DFT results

Compound, Symmetry, System, Theory, Remark, Surface energy per unit area [J/m²]
BaAg4Al, "P-6m2, hexagonal", (20-21) face, r²SCAN, -, 0.76
CaAl4Ti5N10, "P3m1, trigonal", (0001) face, r²SCAN, -, 1.67
BaCa2WO6, R3, (10-11) surface, r²SCAN+U, may be polar, 1.13
TaNbN2, "Pm, monoclinic", (103) face, r²SCAN, -, 2.89
TlFeO3, "Pnma, orthorhombic", (121) face, r²SCAN+U, -, 1.02
In4Bi3, "Cmcm, orthorhombic", (061) face, r²SCAN+rVV10, perhaps lowered by a distortion, 0.53
Mn5Fe4Ge2Se5, "I4/mmm, tetragonal", (001) face, r²SCAN, -, 0.35
BaNi3P7, R3m, (12-32) surface, r²SCAN, -, 0.35
Cd3SeS2, "I4/mmm, tetragonal", (110) face, r²SCAN+rVV10, -, 0.48
AlTi3Nb2N3, "P4/mmm, tetragonal", (001) face, r²SCAN, -, 1.55
TiV3C4, "R-3m, rhombohedral", (01-18) face, r²SCAN, -, 1.45
Cu11Zn3GeS15, Cm, (001) surface, r²SCAN, -, 0.32
CoAl2, "Fm-3m, cubic", "(331) face, no spin", r²SCAN, -, 1.70
Sc6Ag5, "Immm, orthorhombic", (011) face, r²SCAN, -, 1.25
PtSnTe, "Pca2_1, orthorhombic", (010) face, r²SCAN+rVV10, -, 0.74
InSi2P, "Pmm2, orthorhombic", (010) face, r²SCAN+rVV10, -, 0.83
beta-Ba2TiO4, -, (10-3) face, r²SCAN, -, 0.71
Zr2Rh2GeTe, "P-4m2, tetragonal", (103) face, GGA-PBEsol, may be polar, 1.82
Ag3VO4, I-42m, (110) surface, r²SCAN, -, 0.46
V-phase Sc2AlSi2, -, (310) face, GGA-PBEsol, -, 1.47
Cs2SnGe, "I-4c2, tetragonal", (100) face, r²SCAN, -, 0.19
Tl2SiTe4, "Pnma, orthorhombic", (101) face, r²SCAN+rVV10, -, 0.28
Ba4Bi2Cd2O10(O2), "Cm, monoclinic", (20-1) face, r²SCAN, may be polar, 0.86
Cs3Hf3Ge3TaO16, "R3m, rhombohedral", (11-20) face, r²SCAN, perhaps lowered by a distortion, 0.79